First-principles data

r²SCAN+D4 predicts that Au1 F1 Hg2 Se2 (space group C2) has a volumetric mass density of 8.56 g cm⁻³.
r²SCAN gives Cs1 O1 Te2 Ti2 (space group P4/mmm) a volumetric mass density of 5.37 g cm⁻³, an energy above the convex hull of competing phases of -16 meV per atom, an atomisation energy per atom of 4.60 eV per atom and an electronic DOS g(E_F) of 0.31 per eV per atom.
r²SCAN gives MnVO2 (space group R-3m) a volumetric mass density of 5.58 g cm⁻³, an energy above the convex hull of competing phases of 107 meV per atom and an atomisation energy per atom of 5.45 eV per atom.
r²SCAN+rVV10 gives Be3 C2 Mg1 (space group P4/nmm) a volumetric mass density of 2.66 g cm⁻³, an energy above the convex hull of competing phases of 101 meV per atom and an atomisation energy per atom of 4.94 eV per atom.